First-principles data

r2SCAN meta-GGA gives interstitial Ni in 4H-SiC (P63mc) (in its lowest form at each charge) (remark: not checked against measurements) a relaxation volume for q = +1, E_F at the VBM of 9.1 Å³, a V_rel (q = +1, E_F = CBM) of 9.5 Å³, a slope of defect formation energy vs. (001) biaxial tensile strain, charge state +1, Fermi level at VBM of -266 meV/%, a strain sensitivity of the defect formation energy under [100] uniaxial tensile stress, signed minimum over orientations (q = +1, Fermi level at VBM) of -113 meV/% and a max ∂E_form/∂ε for [100] uniaxial stress, tension positive, maximum taken over orientations, charge state q = +1, ε_F = VBM of -93 meV/%.

HSE06 hybrid DFT gives Ag on Si's site in diamond cubic Si (Fd-3m) (in its lowest form at each charge) (remark: the spin is unsure) a relaxation volume for q = -1, E_F at the VBM of 3.5 Å³, a V_rel (q = -1, E_F = CBM) of 6.4 Å³, a biaxial strain coefficient of the defect formation energy ((001) plane, tensile positive), lowest value over all orientations, charge state -1, Fermi energy at the valence-band edge of -181 meV/%, a biaxial strain coefficient of the defect formation energy ((001) plane, tensile positive), highest value over all orientations, charge state -1, Fermi energy at the valence-band edge of 50 meV/%, a strain sensitivity of the defect formation energy under [110] uniaxial tensile stress, signed minimum over orientations (q = -1, Fermi level at VBM) of -85 meV/% and a max ∂E_form/∂ε for [110] uniaxial stress, tension positive, maximum taken over orientations, charge state q = -1, ε_F = VBM of 23 meV/%.

r2SCAN meta-GGA gives the H-C pair (H_i–C_O) in baddeleyite-type HfO2 (most favourable atomic arrangement for each defect charge) (remark: not checked against measurements) a relaxation volume for q = +3, E_F at the VBM of 4.4 Å³, a V_rel (q = +3, E_F = CBM) of 7.1 Å³, a slope of defect formation energy vs. (001) biaxial tensile strain, charge state +3, Fermi level at VBM of -51 meV/% and a slope of defect formation energy vs. tensile strain, uniaxial stress along [100], charge +3, Fermi level at the valence band edge of 67 meV/%.

r2SCAN meta-GGA gives O on N's site next to a vacancy of Al in wurtzite AlN (P63mc) (in its lowest form at each charge) (remark: not checked against measurements) a relaxation volume for q = -1, E_F at the VBM of 2.3 Å³, a V_rel (q = -1, E_F = CBM) of -4.5 Å³, a slope of defect formation energy vs. (001) biaxial tensile strain, charge state -1, Fermi level at VBM of -163 meV/%, a strain sensitivity of the defect formation energy under [100] uniaxial tensile stress, signed minimum over orientations (q = -1, Fermi level at VBM) of -77 meV/% and a max ∂E_form/∂ε for [100] uniaxial stress, tension positive, maximum taken over orientations, charge state q = -1, ε_F = VBM of -27 meV/%.

DD-r2SCAN gives Pt on Ga's site in beta-Ga2O3 (C2/m) (in its lowest form at each charge) (remark: not checked against measurements) a relaxation volume in charge state 0 of 6.2 Å³.

r2SCAN meta-GGA gives interstitial Ti in wurtzite GaN (P63mc) (in the lowest form on its migration path) (remark: not checked against measurements) a relaxation volume for q = +2, E_F at the VBM of 15.2 Å³ and a V_rel (q = +2, E_F = CBM) of 26.6 Å³.